Computed values

* wurtzite GaN in P63mc, interstitial N, charge +2, spin 1/2, about C1 symmetry, nucleus: Ga with 4 N at 1.89 to 2.05 Å, 2.77 Å from the atom with the most spin: PBEsol on HSE06 geometries (remark: the isotropic part lacks core polarization) Fermi contact term for ⁶⁹Ga 110 MHz, anisotropic part (A∥ − a_iso)/2 of the ⁶⁹Ga hyperfine interaction 22.9 MHz